| Compound | Symmetry | Case | Theory | Result | experimental value |
|---|---|---|---|---|---|
| orthorhombic Rb₂NaIn₃Te₆ | Ibam | - | r2SCAN+rVV10 | magnetic moment per atom 0.00 Bohr magnetons per atom | - |
| Ba2BiSbO6 | R-3 | - | G0W0@r2SCAN | calculated minimum direct G0W0 band gap without excitonic effects 4.39 eV | - |
| orthorhombic SrPbNdCoTi₂O₉ | Ima2 | - | r2SCAN+rVV10 | E_form -2.89 eV/atom | - |
| tetragonal MgPdAs | I4/mmm | - | anisotropic Eliashberg theory in r2SCAN | anisotropic Migdal–Eliashberg critical temperature T_c calculated with r²SCAN 0.0 K | - |
| orthorhombic Pb₂BiCu₃O₇ | Pmmm | gap: HSE06 | r2SCAN, with independent particles | layer thickness d (OD = 3, λ = 193 nm) 67 nm; film refractive index at 193 nm 1.91; film extinction coefficient at 193 nm 1.58 | - |
| tetragonal ZnIn₂₂SnO₃₂ | P4̄2m | gap: HSE06 | Meep, on r2SCAN+rVV10 | best focus (BF) difference between two pitches on the photomask 16.2 nm; photomask dense-line image contrast 99.9 % | - |
| tetragonal Ba₂Gd₂O₅ | P4mm | - | r2SCAN | site magnetic moment (max.) 6.80 Bohr magnetons; saturation magnetisation μ_0M_s 0.00 T; FM stabilisation energy against the most favourable competing order -2 meV per magnetic atom | - |
| monoclinic Li₂CuVSe₂S₂ | P2 | temperature: 300 | r2SCAN | LTC in the direction of easiest heat flow at 300 K from the phonon Boltzmann equation at the r2SCAN level 6.91 W/m-K; isotopically pure average lattice thermal conductivity at 300 K (r2SCAN, BTE) 3.85 W/m-K; relative weight of four-phonon processes in the scattering of heat-conducting phonons at 300 K (r2SCAN Boltzmann transport) 23.8 %; phonon MFP at 50% of cumulative κ_L at 300 K from the Boltzmann transport equation with r2SCAN 58.3 nm; lattice thermal conductivity along the a axis at 300 K from the Boltzmann transport equation with r2SCAN 2.22 W/m-K; κ_ph(300 K) parallel to b from the Peierls–Boltzmann equation at the r²SCAN level 2.29 W/m-K | - |
| WTe2 | Pnma | - | r2SCAN | E_form -0.12 eV/atom | WTe2 (Pmn21): formation enthalpy = -38 kJ/mol (single crystal, 298.15 K, fluorine combustion calorimetry) |
| ilmenite-type MgGeO3 | R-3 | - | HSE06 | magnetic moment per atom 0.00 Bohr magnetons per atom | - |
| tetragonal BaCu₂S₄ | P4₂/mnm | - | r2SCAN | density 4.23 g/cm^3; energy relative to competing phases 184 meV atom⁻¹; atomisation energy per atom 3.79 eV/atom | - |
| tetragonal CdIn₃Sn₂ | P4/mmm | - | r2SCAN | atomic volume 26.1 A^3/atom | - |
| orthorhombic CuAsTeSe | Pnma | temperature: 600, bands: hse06, carriers: holes, doping: 19 | phonons at Γ and the response to a field (r2SCAN+rVV10) | static dielectric constant used in AMSET 21.8; effective phonon energy for polar optical scattering 17 meV | - |
| Pu2C3-type dithorium tricarbide | - | - | r2SCAN | magnetic moment per atom 0.00 Bohr magnetons per atom | - |
| NaAsP2O7 | P1 | - | r2SCAN, on the structure from r2SCAN, of the electrons alone, at long wavelengths | refractive index n (r2SCAN) 1.724; birefringence calculated with r²SCAN 0.092 | - |
| hexagonal Hf₂BeB₃ | P6̄m2 | spin-orbit: if heavy | the Boltzmann equation for a metal (on r2SCAN's electron-phonon coupling, with PBEsol's spin-orbit correction) | ρ_ph(300 K) 8.14 μΩ-cm; ρ_ph(300 K) along the best-conducting direction (r2SCAN, SOC-corrected where applicable) 7.97 μΩ-cm; ratio of worst-direction to best-direction resistivity in r2SCAN, after any SOC correction 1.07; electron MFP at 300 K (r²SCAN, incl. SOC correction if any) 13.8 nm; electron Drude lifetime τ_D at T = 300 K from r2SCAN, with spin–orbit correction if any 16.4 fs; r2SCAN resistivity of a square wire of width 8 nm at 300 K, including any spin-orbit correction 19.5 μΩ-cm | - |